formula & theory & Cr-P distance to the leaving ligand in the reactant [Å] & total Wiberg-Mayer bond order to the leaving ligand & relaxed force constant of the bond that breaks [N/m] & Bader charge on the leaving ligand in the reactant [e] & electronic dissociation energy to unrelaxed fragments [kJ/mol] \\
\hline
gas-phase reaction Cr(PF3)6 → Cr(PF3)5 + PF3 & PBE0-D3(BJ) & 2.191 & 0.72 & 201 & -0.09 & 225 \\